Simulation summary

Crystal & Space group & System & Functional & Remark & Result \\
\hline
AgBiNCl & R3m & - & GGA-PBE & - & theoretical min. direct gap 1.349 eV \\
WMoSTe3 & P3m1 & +1% uniaxial deformation along [1-100] & rVV10 & - & volume per atom 24.5 Å³/atom \\
W2C & P-31m & +1.2% biaxial strain in the (10-10) plane & PET-OMat-S (machine-learned potential) & - & strain energy Es 6.061 meV/atom; half-trace of the in-plane stress tensor (compression negative) 6.139 GPa \\
In6GaTe6Se & R3m & ε_biax = -1% in the (0001) plane & GGA-PBEsol & - & length of lattice vector a 4.247 Å; lattice constant c 74.43 Å; crystal density 6.871 g/cm^3; mean nearest-neighbour (NN) spacing 3.005 Å; shortest Se–neighbor distance in the first coordination shell 2.867 Å; longest center-to-vertex distance in the Se coordination polyhedron 2.878 Å \\
AgBP2S6 & - & two-dimensional structure, -0.75% equibiaxial in-plane strain & MACE-MPA-0 (machine-learned potential) & without LO-TO splitting & highest optical phonon frequency at Γ 632 cm⁻¹ \\
Rb2Fe2Zn4O7 & P4_2/mnm & - & PBE+U & - & largest single-site spin moment (m_max) 3.680 Bohr magnetons \\
NbAsF & Cmmm & - & GGA-PBEsol & - & E_f -1.11 eV per atom \\
BiSbSe3 & R3m & - & GGA-PBEsol & doubtful: it includes the strain energy of another functional's geometry & E_f -0.31 eV per atom \\
ScAlAs2 & P3m1 & - & GW (G0W0 from PBE) & - & theoretical min. direct gap 2.408 eV \\
TaNbSe5 & Pm & - & GGA-PBE & - & volume per atom 28.7 Å³/atom \\
Fe2CoNiB4 & Pm & +5.4% shear strain between [001] and [010] & revTPSS & - & average DOS within approximately ±0.4 eV of the Fermi level 0.519 states/eV per atom; spin polarisation in the vicinity of the Fermi level -33.11 %; largest single-site spin moment (m_max) 0.922 Bohr magnetons; strain energy Es 15.16 meV/atom; τ_shear 11.69 GPa \\
3R-GaSe & - & ε_biax = +2.4% in the (0001) plane & rev-vdW-DF2 & - & lowest ω_opt(Γ) (< 0 if imaginary) 58.25 cm⁻¹ \\
Mn3RhN & Pm-3m & at a pressure of 12 GPa & PBE+rVV10L & - & lowest ω_opt(Γ) (< 0 if imaginary) -124.8 cm⁻¹ \\
BiSb7Te12 & R3m & -1% biaxial strain in the (0001) plane & PBE+D3(BJ) & - & out-of-plane strain normal to (0001) 1.077 % \\
SnGe3Se3Te & P4/mmm & - & MACE-MPA-0 (machine-learned potential) & - & isotropic shear modulus μ (Hill approximation) 27.69 GPa; Hill Young's modulus EH 71.11 GPa; elastic stiffness constant C11 141.1 GPa; elastic stiffness constant C12 12.18 GPa; elastic stiffness constant C13 12.30 GPa; elastic stiffness constant C33 137.9 GPa \\
GaAl2Sb3 & I-4m2 & -1% uniaxial deformation along [001] & GGA-PBEsol & - & lowest ω_opt(Γ) (< 0 if imaginary) 54.73 cm⁻¹ \\
Li2MnCoAs2 & P-4m2 & ε_biax = -1.2% in the (001) plane & GGA-PBE & doubtful & magnetic moment per atom 0.32 μB/atom \\
HfMoS4 & P-6m2 & ε_biax = -0.5% in the (0001) plane & vdW-DF-C09 & doubtful & average DOS within approximately ±0.2 eV of the Fermi level 0.135 states/eV per atom \\
RuNiGe4 & R-3m & +2% uniaxial strain along [11-20], other dimensions held & GGA-PBEsol & - & mean nearest-neighbour (NN) spacing 2.479 Å; shortest Ni–neighbor distance in the first coordination shell 2.461 Å; longest center-to-vertex distance in the Ni coordination polyhedron 2.507 Å \\
Mn2AsBr & P3m1 & - & rVV10 & - & length of lattice vector a 4.002 Å; lattice constant c 6.779 Å; crystal density 4.673 g/cm^3; mean nearest-neighbour (NN) spacing 2.488 Å; shortest Mn–neighbor distance in the first coordination shell 2.415 Å; longest center-to-vertex distance in the Mn coordination polyhedron 2.793 Å \\
Mg2ZnO3 & Immm & ε_biax = -2% in the (010) plane & GGA-PBE & - & lowest ω_opt(Γ) (< 0 if imaginary) 173.9 cm⁻¹; mean electronic dielectric constant ε∞ 3.752 \\
Sr2ZrSnO6 & C2/m & in the Sr2RuSnO6 lattice & r2SCAN+rVV10 & - & theoretical Eg 4.87 eV \\
Pb3HfTi2O9 & Cmmm & at a pressure of 8 GPa & PET-MAD-S 1.6 (machine-learned potential) & - & volume per atom 12.3 Å³/atom \\
MoRe & Pm-3m & - & GGA-PBE & - & bulk modulus B 307 GPa \\